First-principles data

C on O's site near the interface of amorphous SiO2 on amorphous InGaZnO4, 1.2 Å into the amorphous SiO2 from interface 1 by HISS (remark: one site in one model; one charge is only metastable; a nearby site is lower; a lower state of another sort isn't counted; includes a wider rearrangement of the stack; an unsure charge correction; the same calculation in HSE06 missed its lab check) -> Fermi level above the amorphous InGaZnO<sub>4</sub> VBM at which charge states +4 and +3 have equal formation energy 4.74 eV
nitrogen substituting for oxygen near the interface of amorphous Al<sub>2</sub>O<sub>3</sub> on amorphous InGaZnO<sub>4</sub>, 1.8 Å into the amorphous InGaZnO4 from interface 2, at a site bonded to 2 In + 2 Zn by TASK (remark: one site in one model; a metastable level in HSE06; the glass itself may hold the carrier; includes a wider rearrangement of the stack; not converged with the cell's size; the same calculation in HSE06 missed its lab check) -> Fermi level above the amorphous InGaZnO<sub>4</sub> VBM at which charge states +2 and +1 have equal formation energy 0.74 eV
Sn on Ga's site near the interface of amorphous HfO2 on amorphous InGaZnO4, 1.2 Å into the amorphous InGaZnO4 from interface 1 by HSE (remark: one site in one model; one charge is only metastable; includes a wider rearrangement of the stack; an unsure charge correction; this method missed its lab check) -> Fermi level above the amorphous InGaZnO<sub>4</sub> VBM at which charge states +1 and 0 have equal formation energy 4.98 eV, Fermi level above the amorphous InGaZnO<sub>4</sub> VBM at which charge states +1 and -1 have equal formation energy 3.66 eV